First-principles data

We ran r2SCAN+rVV10 on hexagonal K3Bi [P63/mmc] and found that its Bader partial charge averaged over K sites is 0.69 e and its Bader partial charge averaged over Bi sites is -2.08 e.